r2SCAN gives cubic V6NiPd (space group Pm-3, #200) a ratio of absorption cross-section to particle volume for a small sphere suspended in water at wavelengths of 400 to 700 nm of 11 μm²/μm³ and a ratio of absorption cross-section to particle volume for a small sphere suspended in water at wavelengths of 700 to 1350 nm of 2.6 μm²/μm³.